Calculated properties

Calculations on Zr(HPO$_{4}$)F$_{2}$ (P2) with HSE06 yield a calculated minimum direct band gap of 6.36 eV.